DFT results

bixbyite In₂O₃ [Ia3̄, cubic], magnesium-zirconium pair (Mg_In–Zr_In), charge +1, spin 1/2, on the In site with 6 O at a mean 2.18 Å and the In site with 6 O at a mean 2.19 Å, about C1 symmetry, nucleus: In with 6 O at 2.13 to 2.19 Å, 2.19 Å from the atom with the most spin / DD-PBE0 on HSE06 geometries / quadrupolar coupling constant CQ of ¹¹⁵In: -92.4 MHz / integrated spin magnetization in the atom's Voronoi volume: -0.009 electrons